Simulation summary

formula	symmetry	system	theory	remark	result
alpha-Al2O3	R-3c	Cu_i center, charge 0, spin 1/2, about C1 symmetry, nucleus: O with 3 Al at 1.80 to 1.89 Å and 1 Cu at 2.03 Å, 2.45 Å from the atom with the most spin	DD-PBE0 on HSE06 geometries	this charge is never the stable one; the sign means little, as η is near 1	oxygen-17 quadrupole coupling constant (QCC) -2.36 MHz
monoclinic HfO2	P21/c	P_O center, charge 0, spin 1/2, on the O site with 3 Hf at a mean 2.08 Å, about C1 symmetry, nucleus: O with 3 Hf at 2.06 to 2.17 Å, 2.59 Å from the atom with the most spin	DD-PBE0 on HSE06 geometries	this charge is never the stable one; the sign means little, as η is near 1	oxygen-17 quadrupole coupling constant (QCC) 1.27 MHz
alpha-quartz SiO2	-	(As_Si + F_O) complex, charge +1, spin 1/2, about C1 symmetry, nucleus: O with 1 Si at 1.67 Å and 1 As at 1.71 Å, 1.71 Å from the atom with the most spin	r2SCAN on HSE06 geometries	this charge is never the stable one	oxygen-17 quadrupole coupling constant (QCC) -7.64 MHz; site spin magnetisation (Voronoi-cell integration) 0.156 electrons